DFT results

AsOCl (P2$_{1}$/c, monoclinic) was studied in r²SCAN+rVV10, where its electrons per atom (filled shells, Cl 3p) equals 5.3 and its band centre from the valence band top (filled shells, Cl 3p) equals -2.15 eV.
Ba$_{3}$Pd$_{4}$Ag$_{2}$ intermetallic (C2/m, monoclinic) was studied in r2SCAN, where its shear modulus equals 17.5 GPa, its Young's modulus equals 47.4 GPa, its Poisson ratio equals 0.35, its density equals 7.51 g/cm³, its hydrostatic bulk modulus equals 52.8 GPa and its universal anisotropy index equals 1.5.